Q: What does B3LYP-D4/C-PCM with 12 explicit outer waters give for [Au(NH3)2(H2O)2]3+ in water (square planar, spin multiplicity 1) (remark: a structure keeps a stray imaginary mode)?
A: The average Au–N(NH₃) bond distance is 2.021 Å, the average Au–Ow bond distance is 2.032 Å, the hydrogen-bond number NHB (donor: solute, acceptor: outer waters) is 9 and the count of accepted hydrogen bonds from outer-sphere water is 0.00.

Task: estimate the B3LYP-D4/C-PCM with 12 explicit outer waters result for the [Au(NH3)2(OH)(H2O)]2+ cation in aqueous media (square planar, spin multiplicity 1).
Answer: average Au–N(NH₃) bond distance 2.052 Å, Au–O(H) bond length (avg.) 1.976 Å, average Au–Ow bond distance 2.040 Å, hydrogen-bond number NHB (donor: solute, acceptor: outer waters) 9 and count of accepted hydrogen bonds from outer-sphere water 3